First-principles data

Nb14SnSb [Cmmm] by r2SCAN meta-GGA → orbital-resolved DOS at EF for Nb 4d (eV⁻¹ per Nb atom) 0.82, orbital-resolved DOS at EF for Sn 5s (eV⁻¹ per Sn atom) 0.037, orbital-resolved DOS at EF for Sn 5p (eV⁻¹ per Sn atom) 0.24, orbital-resolved DOS at EF for Sb 5s (eV⁻¹ per Sb atom) 0.034, orbital-resolved DOS at EF for Sb 5p (eV⁻¹ per Sb atom) 0.19